[r²SCAN ΔSCF on r²SCAN+rVV10 geometries] bare Rh(111), surface Rh atom (bonded to 9 Rh, and to Xe of the adsorbate; level with the adsorbate-free surface's top heavy atom) beside reacted XeF2 (split into Xe (on Rh) and 2 × F (on Rh)), coverage 1.01 per nm² (remark: its lab check passed, but had no case like this; other products may be lower): binding energy E_b of the rhodium 3d5/2 level with respect to the Fermi energy after calibration to one experimental line = 306.77 eV, Rh 3d5/2 chemical shift referenced to the substrate's own Rh 3d5/2 line = -0.45 eV, initial-state Rh 3d5/2 chemical shift referenced to the substrate signal = -0.49 eV, final-state term of ΔE_B(Rh 3d5/2) relative to the substrate peak = 0.04 eV